With DFT (PBEsol), we obtain for Ag2CaSiS4 [Pmn21] an energy of formation of -0.82 eV/atom. Calculations on AgCuAsO3 [Pc] with DFT (PBEsol) yield an energy of formation of -0.69 eV/atom. Calculations on Co3CuIn2 [P3m1] with SevenNet-0 (machine-learned potential) yield an energy of formation of 0.30 eV/atom. With MACE-MPA-0 (machine-learned potential), we obtain for Pt8Rh [I4/mmm] an energy of formation of -0.01 eV/atom. With DFT (PBEsol), we obtain for Hf4TiAl3 [Fmmm] an energy of formation of -0.27 eV/atom. With rVV10, we obtain for ZrTiVSe6 [Cm] an energy of formation of -0.96 eV/atom. With r2SCAN meta-GGA, we obtain for Mg3STe2 [Imm2] an energy of formation of -1.23 eV/atom. With rev-vdW-DF2, we obtain for Al2BN2Sb [P3m1] an energy of formation of -0.54 eV/atom.